DFT results

compound, symmetry, system, theory, formation energy [eV per atom]
Cu4TiS4, I-42m, -, DFT-r2SCAN, -0.7
Zr12CuC8, R-3m, -, DFT-r2SCAN, -0.8
BaMg2Sb2, P-3m1, -, DFT-HSE06, -0.9
LaRh6Ge4, "P-6m2, #187", -, DFT-r2SCAN, -0.8
HgO2, C2/m, -, DFT-HSE06, 0.1
Ga2SbP, "I-42d, #122", -, DFT-HSE06, -0.3
Sr3Ga2O6, "P1, #1", -, r2SCAN+rVV10, -2.7
CuGa5O8, "F-43m, #216", -, r2SCAN+rVV10, -1.9
CuMnCl3, "R-3, #148", -, DFT-PBEsol, -0.8
Tb5Ge3C, C2/m, no spin, DFT-r2SCAN, -0.9
AsN9, P21/c, -, DFT-r2SCAN, 0.7
DyFe4Al8, "I4/mmm, #139", -, DFT-r2SCAN, -0.4
GdHO, Pnma, -, DFT-r2SCAN, -2.4
CuAlTe2, I-42d, -, r2SCAN+rVV10, -0.4
CsAsBr4, P21/c, -, r2SCAN+rVV10, -1.0
NaSn(HPO4)F, "Pnma, #62", -, r2SCAN+rVV10, -2.2
Ag24IrP7Te32, "P1, #1", -, r2SCAN+rVV10, 0.0
Ga4GeSb2Te, "I-42m, #121", -, r2SCAN+rVV10, -0.2
Bi24RhAs7S48, "P1, #1", -, r2SCAN+rVV10, -0.3
CuInGeS4, "I-4, #82", -, r2SCAN+rVV10, -0.5
NiIrSi, "Pnma, #62", -, DFT-r2SCAN, -0.5
Co2SbO6, "P-31m, #162", -, r2SCAN+rVV10, -1.4
Fe2VSe3, "P2_1/m, #11", -, r2SCAN+rVV10, -0.6
YIn(AsO4)2, "I-4m2, #119", -, DFT-r2SCAN, -2.1